Computed values

At the TASK on r²SCAN geometries level, InP (F-43m) at a substitutional Cd doping level of 7.3×10²⁰ cm⁻³ (In-site dopant fraction x = 3.7%) (periodic dopant array, charge state q = 0, cell fixed to the undoped r2SCAN+rVV10 lattice, no SOC) (remark: the same calculation in HSE06 missed its lab check) shows a calculated ΔE_g (undoped host, same hole density, jellium background) of 0.017 eV, an optical gap widening in a charged cell of the undoped host with as many holes and a uniform negative background of 0.385 eV, an optical mass m_opt with the acceptors replaced by host atoms and jellium at the same hole count of 0.503 m₀ and an unscreened plasma energy of the pristine host with as many holes and a uniform compensating background charge of 1.41 eV. According to TASK on r²SCAN+rVV10 geometries, 2H-MoSe₂:Ta (P63/mmc, [Ta] = 5.0×10²⁰ cm⁻³, 3.12% of Mo sites) (layered bulk, periodic dopants (q = 0), undoped r2SCAN+rVV10 cell, w/o SOC) (remark: the same calculation in HSE06 missed its lab check) has a calculated ΔE_g (undoped host, same hole density, jellium background) of 0.005 eV. At the HSE06 on r²SCAN geometries level, 1.85 at.% Te-substituted Ge (Fd-3m, impurity density 8.1×10²⁰ cm⁻³) (neutral dopants in a periodic supercell, undoped r2SCAN lattice parameters, without SOC, CBM taken at L) (remark: this method missed its lab check; the band edge that is followed isn't the host's outermost in this method) shows a calculated shift in band-gap energy when the undoped host is given as many electrons, balanced by a uniform positive background charge of -0.067 eV. According to TASK on r²SCAN geometries, GaAs (F-43m) with a substitutional beryllium concentration of 1.4×10²¹ cm⁻³ (6.25% of the gallium sublattice) (periodically doped with neutral impurities, r2SCAN cell parameters from before doping, excluding SOC) (remark: the same calculation in HSE06 missed its lab check) has a calculated ΔE_g (undoped host, same hole density, jellium background) of 0.013 eV, an optical gap widening in a charged cell of the undoped host with as many holes and a uniform negative background of 0.648 eV, an optical mass m_opt with the acceptors replaced by host atoms and jellium at the same hole count of 0.429 m₀ and an unscreened plasma energy of the pristine host with as many holes and a uniform compensating background charge of 2.10 eV. According to LAK on r²SCAN geometries, heavily doped InGaZnO₄ (R3m) in which 3.1×10²¹ hafnium atoms per cm³ replace 25% of the gallium atoms (host crystal with unmixed Ga and Zn layers at its undoped r2SCAN lattice constants, regularly spaced neutral dopants, without spin-orbit effects) (remark: the same calculation in HSE06 missed its lab check) has a calculated shift in band-gap energy when the undoped host is given as many electrons, balanced by a uniform positive background charge of 0.034 eV, an increase in the absorption threshold energy on adding the same number of electrons to the undoped host in jellium of 2.003 eV, an optical effective mass of the undoped host with the same number of electrons added in a jellium background of 0.644 m₀ and an unscreened free-carrier plasma energy of the undoped crystal with as many electrons and a uniform neutralising background of 2.56 eV. According to LAK on r²SCAN+rVV10 geometries, 2H-MoS₂:Ta (P63/mmc, [Ta] = 3.7×10²⁰ cm⁻³, 2% of Mo sites) (layered bulk, periodic dopants (q = 0), undoped r2SCAN+rVV10 cell, w/o SOC) (remark: the same calculation in HSE06 missed its lab check) has a calculated ΔE_g (undoped host, same hole density, jellium background) of 0.002 eV, an optical mass m_opt with the acceptors replaced by host atoms and jellium at the same hole count of 0.781 m₀ and an unscreened plasma energy of the pristine host with as many holes and a uniform compensating background charge of 0.807 eV. According to TASK on r²SCAN geometries, 1.85 at.% P-substituted Ge (Fd-3m, impurity density 8.1×10²⁰ cm⁻³) (neutral dopants in a periodic supercell, undoped r2SCAN lattice parameters, without SOC, CBM taken at L) (remark: the same calculation in HSE06 missed its lab check; the band edge that is followed isn't the host's outermost in this method) has a calculated shift in band-gap energy when the undoped host is given as many electrons, balanced by a uniform positive background charge of -0.014 eV. According to r2SCAN meta-GGA, heavily doped InGaZnO₄ (R3m) in which 1.4×10²¹ tin atoms per cm³ replace 11.1% of the gallium atoms (host crystal with unmixed Ga and Zn layers at its undoped r2SCAN lattice constants, regularly spaced neutral dopants, without spin-orbit effects) (remark: the same calculation in HSE06 missed its lab check) has a calculated shift in band-gap energy when the undoped host is given as many electrons, balanced by a uniform positive background charge of -0.002 eV, an increase in the absorption threshold energy on adding the same number of electrons to the undoped host in jellium of 1.355 eV, an optical effective mass of the undoped host with the same number of electrons added in a jellium background of 0.465 m₀ and an unscreened free-carrier plasma energy of the undoped crystal with as many electrons and a uniform neutralising background of 2.01 eV. According to LAK on r²SCAN geometries, Si₃Ge (space group P-4m2) with 12.5% of the Ge atoms replaced by Al (1.5×10²¹ cm⁻³) (ordered alloy supercell, periodic charge-neutral doping, pristine r2SCAN lattice constants, SOC not included) (remark: the same calculation in HSE06 missed its lab check) has a calculated ΔE_g (undoped host, same hole density, jellium background) of 0.030 eV, an optical mass m_opt with the acceptors replaced by host atoms and jellium at the same hole count of 0.391 m₀ and an unscreened plasma energy of the pristine host with as many holes and a uniform compensating background charge of 2.31 eV. At the TASK on r²SCAN geometries level, Sb-doped 4H-SiC (P6₃mc, 1.3×10²¹ cm⁻³, 2.78% of C sites substituted) (r2SCAN cell dimensions of the dopant-free crystal, periodic neutral dopants, h site 4-fold coordinated by Si, local point group 3m, spin-orbit effects excluded) (remark: the same calculation in HSE06 missed its lab check; another form is close in energy, and other methods may prefer it) shows a calculated shift in band-gap energy when the undoped host is given as many electrons, balanced by a uniform positive background charge of -0.035 eV, an optical effective mass of the undoped host with the same number of electrons added in a jellium background of 0.427 m₀ and an unscreened free-carrier plasma energy of the undoped crystal with as many electrons and a uniform neutralising background of 2.08 eV. According to r2SCAN meta-GGA, SiGe (F-43m) at a substitutional In doping level of 8.7×10²⁰ cm⁻³ (Ge-site dopant fraction x = 3.7%) (ordered alloy supercell, periodic charge-neutral doping, pristine r2SCAN lattice constants, SOC not included) (remark: the same calculation in HSE06 missed its lab check) has a calculated ΔE_g (undoped host, same hole density, jellium background) of 0.019 eV, an optical mass m_opt with the acceptors replaced by host atoms and jellium at the same hole count of 0.326 m₀ and an unscreened plasma energy of the pristine host with as many holes and a uniform compensating background charge of 1.92 eV. At the HSE06 on r²SCAN geometries level, 3C-SiC (space group F-43m) with 1.56% of the Si atoms replaced by Bi (7.6×10²⁰ cm⁻³) (periodically doped with neutral impurities, r2SCAN cell parameters from before doping, excluding SOC) (remark: this method missed its lab check) shows a calculated shift in band-gap energy when the undoped host is given as many electrons, balanced by a uniform positive background charge of -0.034 eV, an optical effective mass of the undoped host with the same number of electrons added in a jellium background of 0.332 m₀ and an unscreened free-carrier plasma energy of the undoped crystal with as many electrons and a uniform neutralising background of 1.77 eV. According to LAK on r²SCAN geometries, 4H-SiC (P63mc) with Ga on 2.08% of the Si sites (1.0×10²¹ cm⁻³) (periodic array of neutral dopants, site beside 4 C (hexagonal), at the undoped r2SCAN lattice, site symmetry 3m, no spin-orbit coupling) (remark: the same calculation in HSE06 missed its lab check; another form is close in energy, and other methods may prefer it) has a calculated ΔE_g (undoped host, same hole density, jellium background) of 0.026 eV, an optical mass m_opt with the acceptors replaced by host atoms and jellium at the same hole count of 1.07 m₀ and an unscreened plasma energy of the pristine host with as many holes and a uniform compensating background charge of 1.14 eV. At the LAK on r²SCAN geometries level, Si3Ge (P-4m2) with Bi on 6.25% of the Ge sites (7.5×10²⁰ cm⁻³) (ordered alloy, periodic array of neutral dopants, at the undoped r2SCAN lattice, no spin-orbit coupling) (remark: the same calculation in HSE06 missed its lab check) shows a calculated shift in band-gap energy when the undoped host is given as many electrons, balanced by a uniform positive background charge of 0.003 eV. At the LAK on r²SCAN geometries level, Si₃Ge in the P-4m2 structure with 6.25% substitution of Ge by As (7.5×10²⁰ cm⁻³) (ordered alloy supercell, periodic charge-neutral doping, pristine r2SCAN lattice constants, SOC not included) (remark: the same calculation in HSE06 missed its lab check) shows a calculated shift in band-gap energy when the undoped host is given as many electrons, balanced by a uniform positive background charge of 0.003 eV. At the HSE06 on r²SCAN geometries level, heavily doped InGaZnO₄ (R3m) in which 3.1×10²¹ zirconium atoms per cm³ replace 25% of the indium atoms (host crystal with unmixed Ga and Zn layers at its undoped r2SCAN lattice constants, regularly spaced neutral dopants, without spin-orbit effects) (remark: this method missed its lab check) shows a calculated shift in band-gap energy when the undoped host is given as many electrons, balanced by a uniform positive background charge of -0.244 eV, an increase in the absorption threshold energy on adding the same number of electrons to the undoped host in jellium of 1.878 eV, an optical effective mass of the undoped host with the same number of electrons added in a jellium background of 0.610 m₀ and an unscreened free-carrier plasma energy of the undoped crystal with as many electrons and a uniform neutralising background of 2.63 eV. According to LAK on r²SCAN geometries, Si3Ge (P-4m2) with Bi on 0.694% of the Si sites (2.5×10²⁰ cm⁻³) (ordered alloy, periodic array of neutral dopants, site beside 2 Si and 2 Ge, at the undoped r2SCAN lattice, site symmetry mm2, no spin-orbit coupling) (remark: the same calculation in HSE06 missed its lab check; another form is close in energy, and other methods may prefer it) has a calculated shift in band-gap energy when the undoped host is given as many electrons, balanced by a uniform positive background charge of 0.002 eV. According to TASK on r²SCAN geometries, aluminum-doped 4H-SiC (P6_3mc) with [Al_Si] = 3.8×10²⁰ cm⁻³ (0.781% of that sublattice) (r2SCAN cell dimensions of the dopant-free crystal, periodic neutral dopants, h site 4-fold coordinated by C, local point group 3m, spin-orbit effects excluded) (remark: the same calculation in HSE06 missed its lab check; another form is close in energy, and other methods may prefer it) has a calculated ΔE_g (undoped host, same hole density, jellium background) of 0.010 eV, an optical mass m_opt with the acceptors replaced by host atoms and jellium at the same hole count of 1.14 m₀ and an unscreened plasma energy of the pristine host with as many holes and a uniform compensating background charge of 0.677 eV. According to r2SCAN meta-GGA, SiGe (F-43m) with Ga on 1.56% of the Si sites (3.7×10²⁰ cm⁻³) (ordered alloy, periodic array of neutral dopants, at the undoped r2SCAN lattice, no spin-orbit coupling) (remark: the same calculation in HSE06 missed its lab check) has a calculated ΔE_g (undoped host, same hole density, jellium background) of 0.008 eV, an optical mass m_opt with the acceptors replaced by host atoms and jellium at the same hole count of 0.299 m₀ and an unscreened plasma energy of the pristine host with as many holes and a uniform compensating background charge of 1.30 eV. At the TASK on r²SCAN+rVV10 geometries level, 2H-WSe₂:P (P63/mmc, [P] = 5.0×10²⁰ cm⁻³, 1.56% of Se sites) (layered bulk, periodic dopants (q = 0), undoped r2SCAN+rVV10 cell, w/o SOC) (remark: the same calculation in HSE06 missed its lab check) shows a calculated ΔE_g (undoped host, same hole density, jellium background) of 0.003 eV. At the TASK on r²SCAN geometries level, Hf-doped β-Ga₂O₃ (C2/m, 2.5% of Ga sites substituted, 9.5×10²⁰ cm⁻³) (ordered array of neutral impurities, 6 nearest-neighbor O, pure host's r2SCAN lattice, spin-orbit coupling neglected) (remark: the same calculation in HSE06 missed its lab check) shows a calculated shift in band-gap energy when the undoped host is given as many electrons, balanced by a uniform positive background charge of -0.034 eV, an increase in the absorption threshold energy on adding the same number of electrons to the undoped host in jellium of 0.953 eV, an optical effective mass of the undoped host with the same number of electrons added in a jellium background of 0.437 m₀ and an unscreened free-carrier plasma energy of the undoped crystal with as many electrons and a uniform neutralising background of 1.73 eV. According to HSE06 on r²SCAN geometries, InP (F-43m) with a substitutional silicon concentration of 1.2×10²¹ cm⁻³ (6.25% of the indium sublattice) (periodic dopant array, charge state q = 0, cell fixed to the undoped r2SCAN+rVV10 lattice, no SOC) (remark: this method missed its lab check) has a calculated shift in band-gap energy when the undoped host is given as many electrons, balanced by a uniform positive background charge of -0.054 eV. At the TASK on r²SCAN+rVV10 geometries level, the 2H polytype of MoTe₂ (P63/mmc) with tantalum replacing 12.5% of the molybdenum (1.6×10²¹ dopant atoms per cm³) (layered bulk, periodic dopants (q = 0), undoped r2SCAN+rVV10 cell, w/o SOC) (remark: the same calculation in HSE06 missed its lab check) shows a calculated ΔE_g (undoped host, same hole density, jellium background) of 0.007 eV. According to LAK on r²SCAN geometries, aluminum-doped 4H-SiC (P6_3mc) with [Al_Si] = 7.6×10²⁰ cm⁻³ (1.56% of that sublattice) (r2SCAN cell dimensions of the dopant-free crystal, periodic neutral dopants, h site 4-fold coordinated by C, local point group 3m, spin-orbit effects excluded) (remark: the same calculation in HSE06 missed its lab check; another form is close in energy, and other methods may prefer it) has a calculated ΔE_g (undoped host, same hole density, jellium background) of 0.020 eV, an optical mass m_opt with the acceptors replaced by host atoms and jellium at the same hole count of 1.09 m₀ and an unscreened plasma energy of the pristine host with as many holes and a uniform compensating background charge of 0.977 eV. At the r2SCAN meta-GGA level, B-doped 4H-SiC (P6₃mc, 3.0×10²¹ cm⁻³, 6.25% of Si sites substituted) (r2SCAN cell dimensions of the dopant-free crystal, periodic neutral dopants, h site 4-fold coordinated by C, local point group 3m, spin-orbit effects excluded) (remark: the same calculation in HSE06 missed its lab check; another form is close in energy, and other methods may prefer it) shows a calculated ΔE_g (undoped host, same hole density, jellium background) of 0.074 eV, an optical mass m_opt with the acceptors replaced by host atoms and jellium at the same hole count of 1.14 m₀ and an unscreened plasma energy of the pristine host with as many holes and a uniform compensating background charge of 1.91 eV. At the TASK on r²SCAN geometries level, H-doped β-Ga₂O₃ (C2/m, 2.78% of O sites substituted, 1.6×10²¹ cm⁻³) (ordered neutral dopants, 3 Ga neighbors (1 tetrahedral), undoped-host lattice (r2SCAN), site sym. m, w/o SOC) (remark: the same calculation in HSE06 missed its lab check; another form is close in energy, and other methods may prefer it) shows a calculated shift in band-gap energy when the undoped host is given as many electrons, balanced by a uniform positive background charge of -0.056 eV, an increase in the absorption threshold energy on adding the same number of electrons to the undoped host in jellium of 1.247 eV, an optical effective mass of the undoped host with the same number of electrons added in a jellium background of 0.490 m₀ and an unscreened free-carrier plasma energy of the undoped crystal with as many electrons and a uniform neutralising background of 2.11 eV. According to LAK on r²SCAN geometries, SiGe (F-43m) with Ga on 6.25% of the Si sites (1.5×10²¹ cm⁻³) (ordered alloy, periodic array of neutral dopants, at the undoped r2SCAN lattice, no spin-orbit coupling) (remark: the same calculation in HSE06 missed its lab check) has a calculated ΔE_g (undoped host, same hole density, jellium background) of 0.030 eV, an optical mass m_opt with the acceptors replaced by host atoms and jellium at the same hole count of 0.365 m₀ and an unscreened plasma energy of the pristine host with as many holes and a uniform compensating background charge of 2.35 eV. At the r²SCAN on r²SCAN+rVV10 geometries level, 2H-MoSe₂:As (P63/mmc, [As] = 3.2×10²⁰ cm⁻³, 1% of Se sites) (layered bulk, periodic dopants (q = 0), undoped r2SCAN+rVV10 cell, w/o SOC) (remark: the same calculation in HSE06 missed its lab check) shows a calculated ΔE_g (undoped host, same hole density, jellium background) of 0.004 eV, an optical mass m_opt with the acceptors replaced by host atoms and jellium at the same hole count of 0.963 m₀ and an unscreened plasma energy of the pristine host with as many holes and a uniform compensating background charge of 0.680 eV. At the TASK on r²SCAN geometries level, InP (F-43m) at a substitutional Si doping level of 3.1×10²⁰ cm⁻³ (In-site dopant fraction x = 1.56%) (periodic dopant array, charge state q = 0, cell fixed to the undoped r2SCAN+rVV10 lattice, no SOC) (remark: the same calculation in HSE06 missed its lab check) shows a calculated shift in band-gap energy when the undoped host is given as many electrons, balanced by a uniform positive background charge of -0.012 eV. At the HSE06 on r²SCAN geometries level, 4H-SiC (P63mc) with As on 2.08% of the C sites (1.0×10²¹ cm⁻³) (periodic array of neutral dopants, site beside 4 Si (hexagonal), at the undoped r2SCAN lattice, site symmetry 3m, no spin-orbit coupling) (remark: this method missed its lab check; another form is close in energy, and other methods may prefer it) shows a calculated shift in band-gap energy when the undoped host is given as many electrons, balanced by a uniform positive background charge of -0.034 eV, an optical effective mass of the undoped host with the same number of electrons added in a jellium background of 0.416 m₀ and an unscreened free-carrier plasma energy of the undoped crystal with as many electrons and a uniform neutralising background of 1.83 eV. According to LAK on r²SCAN+rVV10 geometries, the 2H polytype of WSe₂ (P63/mmc) with tantalum replacing 12.5% of the tungsten (2.0×10²¹ dopant atoms per cm³) (layered bulk, periodic dopants (q = 0), undoped r2SCAN+rVV10 cell, w/o SOC) (remark: the same calculation in HSE06 missed its lab check) has a calculated ΔE_g (undoped host, same hole density, jellium background) of 0.001 eV. According to r2SCAN meta-GGA, InAs (F-43m) with a substitutional germanium concentration of 1.1×10²¹ cm⁻³ (6.25% of the indium sublattice) (periodic dopant array, charge state q = 0, cell fixed to the undoped r2SCAN+rVV10 lattice, no SOC) (remark: the same calculation in HSE06 missed its lab check) has a calculated shift in band-gap energy when the undoped host is given as many electrons, balanced by a uniform positive background charge of -0.015 eV.